Calculated properties

Q: What does PBEsol give for Ca2SnTe3 (Immm) (+2% uniaxial strain along [010])?
A: The lowest optical-branch frequency at the BZ center (negative for an imaginary mode) is 31.12 cm^-1.